DFT results

crystal  symmetry  functional  colour CIELAB (L*)  colour CIELAB (a*)  colour CIELAB (b*)  colour CIELAB (C*)
monoclinic RhTa2Te6  C2/m  r²SCAN+rVV10  68  2  2  2
cubic FeHfNiZr  F-43m  DFT-r2SCAN  76  -1  6  6
tetragonal IrPdV2  P4/mmm  DFT-r2SCAN  83  3  3  4
rhombohedral Ba7Cl2O15Ru4  R-3m  DFT-r2SCAN  45  -5  -5  7
Sr2Pt4GeSb3  P-4m2  DFT-r2SCAN  76  -1  11  11
SrNiIrP2  I-4m2  DFT-r2SCAN  66  11  6  12
hexagonal AsSc6Sn2  P-62m  DFT-r2SCAN  73  1  5  5
monoclinic La4Si2Sn5  P2/m  DFT-r2SCAN  77  1  1  2
tetragonal Au3Ba2InZn4  P-4m2  DFT-r2SCAN  84  0.00  5  5
orthorhombic AuSe3Y4  Cmmm  DFT-r2SCAN  67  -3  8  9
hexagonal AlCuTb  P-62m  DFT-r2SCAN  78  0.00  0.00  0.00
hexagonal Bi3Eu5  P63/mcm  r²SCAN+rVV10  69  -4  -1  5